According to DFT-r2SCAN, monoclinic AgGa2Si2As5 [P21] has a LTC in the direction of easiest heat flow at 300 K from the phonon Boltzmann equation at the r2SCAN level of 9.80 W/(m·K) and a r2SCAN lattice thermal conductivity for 50 nm grains normalized to the bulk value at 300 K of 24 %.
At the r2SCAN+rVV10 level, NiAs-type magnesium polonide shows a LTC in the direction of easiest heat flow at 300 K from the phonon Boltzmann equation at the r2SCAN level of 2.86 W/(m·K).
According to DFT-r2SCAN, tetragonal CdGa2GeAs4 [I-42m] (temperature: 300) has a LTC in the direction of easiest heat flow at 300 K from the phonon Boltzmann equation at the r2SCAN level of 13.08 W/(m·K), a direction-averaged phonon thermal conductivity of the isotopically pure crystal at 300 K from the Boltzmann transport equation with r2SCAN of 13.20 W/(m·K), a four-phonon contribution to the total scattering rate of heat-carrying phonons at 300 K (BTE, r2SCAN) of 9.6 %, a Λ50 at 300 K (phonon BTE, r2SCAN) of 196.3 nm, an aa component of the lattice thermal conductivity tensor at 300 K (BTE with r2SCAN force constants) of 13.08 W/(m·K) and a component of the lattice thermal conductivity tensor along b at 300 K (DFT-r2SCAN, BTE) of 13.08 W/(m·K).
At the DFT-r2SCAN level, rhombohedral ordered Ga0.5Al0.5N [R3m] (temperature: 300, grain: 20) shows a LTC in the direction of easiest heat flow at 300 K from the phonon Boltzmann equation at the r2SCAN level of 171.16 W/(m·K), a direction-averaged phonon thermal conductivity of the isotopically pure crystal at 300 K from the Boltzmann transport equation with r2SCAN of 167.44 W/(m·K), a four-phonon contribution to the total scattering rate of heat-carrying phonons at 300 K (BTE, r2SCAN) of 2.2 %, a Λ50 at 300 K (phonon BTE, r2SCAN) of 253.2 nm, an aa component of the lattice thermal conductivity tensor at 300 K (BTE with r2SCAN force constants) of 171.16 W/(m·K) and a component of the lattice thermal conductivity tensor along b at 300 K (DFT-r2SCAN, BTE) of 171.16 W/(m·K).